Calculated properties

According to r²SCAN, a Cd-for-Pd substitution (CdPd) in Ti<sub>3</sub>Pd (Pm-3n, No. 223) (1 in 8) has a unit-cell edge length a of 5.060 angstrom, a ⟨d⟩ from the doped site to its 12 NNs of 2.883 angstrom and a change in cell volume per atom of 1.138 %.
At the PBEsol level, Mo substituting for Cr (8-fold site) in Cr5Ge3C (P63/mcm) (1 in 20) shows a unit-cell edge length a of 7.027 angstrom, a lattice parameter c of 4.942 angstrom, a ⟨d⟩ from the doped site to its 8 NNs of 2.525 angstrom and a change in cell volume per atom of 1.381 %.
At the HSE06 level, a Bi-for-Ca substitution (BiCa) in brownmillerite dicalcium aluminate (1 in 8) shows a unit-cell edge length a of 14.29 angstrom, a cell parameter along the b axis of 5.457 angstrom, a lattice parameter c of 5.302 angstrom, a ⟨d⟩ from the doped site to its 7 NNs of 2.572 angstrom and a change in cell volume per atom of 1.770 %.
According to r²SCAN+rVV10, a Br-for-S substitution (BrS) (site 4 of 4) in Pb<sub>6</sub>S<sub>4</sub>SeTe (Cm, No. 8) (1 in 12) has a unit-cell edge length a of 14.94 angstrom, a cell parameter along the b axis of 4.234 angstrom, a lattice parameter c of 12.93 angstrom, a ⟨d⟩ from the doped site to its 5 NNs of 3.257 angstrom and a change in cell volume per atom of 0.836 %.
According to r²SCAN, ordered Ta<sub>0.5</sub>Nb<sub>0.5</sub>Sn<sub>2</sub> (I4/mcm, No. 140) has a unit-cell edge length a of 6.903 angstrom and a lattice parameter c of 11.40 angstrom.
At the PBEsol level, P substituting for O (4-fold site) in ZnVO3 (Cmcm) (1 in 18) shows a unit-cell edge length a of 5.418 angstrom, a cell parameter along the b axis of 10.24 angstrom, a lattice parameter c of 5.221 angstrom, a ⟨d⟩ from the doped site to its 4 NNs of 2.276 angstrom and a change in cell volume per atom of 4.726 %.
At the r²SCAN level, Ru<sub>2</sub>Co<sub>4</sub>Cu (P3m1, No. 156) shows a unit-cell edge length a of 2.588 angstrom and a lattice parameter c of 28.69 angstrom.
At the r²SCAN level, a Cd-for-B substitution (CdB) (site 2 of 5) in magnesium heptaboride (MgB<sub>7</sub>) (C2/m, No. 12) (1 in 56) shows a unit-cell edge length a of 10.15 angstrom, a cell parameter along the b axis of 10.56 angstrom, a lattice parameter c of 6.093 angstrom, a ⟨d⟩ from the doped site to its 3 NNs of 2.110 angstrom and a change in cell volume per atom of 3.921 %.
According to PBEsol, an As-for-Sn substitution (AsSn) (next to 6 Au, 2 In and 2 Pd) in PdAu<sub>4</sub>InSn<sub>2</sub> (Pm, No. 6) (1 in 8) has a unit-cell edge length a of 5.000 angstrom, a cell parameter along the b axis of 4.974 angstrom, a lattice parameter c of 6.212 angstrom and a change in cell volume per atom of 1.026 %.
According to r²SCAN, a Hg-for-Ga substitution (HgGa) (12-fold site) in Y<sub>7</sub>Ga<sub>3</sub>N<sub>2</sub> (P2/m, No. 10) (1 in 6) has a unit-cell edge length a of 4.775 angstrom, a cell parameter along the b axis of 4.634 angstrom, a lattice parameter c of 12.18 angstrom, a ⟨d⟩ from the doped site to its 12 NNs of 3.357 angstrom and a change in cell volume per atom of 0.659 %.
According to r²SCAN, a Re-for-Sn substitution in zeta′-Au5Sn (substitution level 1/4) has a unit-cell edge length a of 5.081 angstrom, a lattice parameter c of 14.51 angstrom, a ⟨d⟩ from the doped site to its 12 NNs of 2.867 angstrom and a change in cell volume per atom of -1.982 %.
At the r²SCAN level, Cd<sub>4</sub>Zn<sub>2</sub>S<sub>3</sub>Te<sub>3</sub> (P3m1, No. 156) shows a unit-cell edge length a of 4.293 angstrom and a lattice parameter c of 21.02 angstrom.
At the r²SCAN level, In4GeS3 (I4/mmm) shows a unit-cell edge length a of 5.620 angstrom and a lattice parameter c of 11.21 angstrom.
According to r²SCAN, Li substituting for In in delafossite CuInO2 (R-3m) (1 in 7) has a unit-cell edge length a of 3.265 angstrom, a lattice parameter c of 17.43 angstrom, a ⟨d⟩ from the doped site to its 6 NNs of 2.205 angstrom and a change in cell volume per atom of -2.516 %.
According to r²SCAN, an Y-for-Ba substitution (YBa) (10-fold site) in BaBS<sub>3</sub> (P1, No. 1) (1 in 6) has a unit-cell edge length a of 4.330 angstrom, a cell parameter along the b axis of 6.729 angstrom, a lattice parameter c of 9.201 angstrom, a ⟨d⟩ from the doped site to its 10 NNs of 2.970 angstrom and a change in cell volume per atom of -5.090 %.
According to r²SCAN, a Si-for-N substitution (SiN) (site 1 of 3) in YSc<sub>3</sub>In<sub>2</sub>N<sub>6</sub> (C2, No. 5) (1 in 18) has a unit-cell edge length a of 5.778 angstrom, a cell parameter along the b axis of 10.06 angstrom, a lattice parameter c of 5.674 angstrom, a ⟨d⟩ from the doped site to its 6 NNs of 2.554 angstrom and a change in cell volume per atom of 4.718 %.
According to r²SCAN, V6CrGa (Pm-3) has a unit-cell edge length a of 4.714 angstrom.
According to r²SCAN, Sc<sub>2</sub>AgZn (Pmma, No. 51) has a unit-cell edge length a of 4.769 angstrom, a cell parameter along the b axis of 3.380 angstrom, a lattice parameter c of 9.560 angstrom, a D<sub>calc</sub> of 5.673 g/cc, an avg. NN distance r<sub>NN</sub> of 2.889 angstrom and a mean bond length at the Zn site for 14-fold coordination of 3.105 angstrom.
At the r²SCAN level, Pt<sub>5</sub>Cu<sub>6</sub> (P1, No. 1) shows a unit-cell edge length a of 4.574 angstrom, a cell parameter along the b axis of 5.978 angstrom and a lattice parameter c of 6.022 angstrom.
At the r²SCAN level, a Pb-for-Bi substitution (PbBi) in PtPd<sub>4</sub>Bi (C2/m, No. 12) (1 in 6) shows a unit-cell edge length a of 4.941 angstrom, a cell parameter along the b axis of 8.591 angstrom, a lattice parameter c of 4.893 angstrom, a ⟨d⟩ from the doped site to its 12 NNs of 2.852 angstrom and a change in cell volume per atom of -0.216 %.
According to r²SCAN, ZrPdAg (P4/nmm, No. 129) has a unit-cell edge length a of 3.404 angstrom and a lattice parameter c of 9.439 angstrom.
At the r²SCAN level, Ga substituting for Ir in Mo3Ir (Pm-3n) (1 in 8) shows a unit-cell edge length a of 4.964 angstrom, a ⟨d⟩ from the doped site to its 12 NNs of 2.750 angstrom and a change in cell volume per atom of -0.229 %.
According to r²SCAN, ordered Rb<sub>0.2</sub>Na<sub>0.8</sub>I (C2/m, No. 12) has a unit-cell edge length a of 15.61 angstrom, a cell parameter along the b axis of 4.674 angstrom and a lattice parameter c of 11.66 angstrom.
According to r²SCAN+rVV10, a S-for-Se substitution (SSe) (site 1 of 4) in GeSb<sub>4</sub>Se<sub>7</sub> (P-3m1, No. 164) (1 in 21) has a unit-cell edge length a of 4.012 angstrom, a lattice parameter c of 22.53 angstrom, a ⟨d⟩ from the doped site to its 6 NNs of 2.936 angstrom and a change in cell volume per atom of -0.436 %.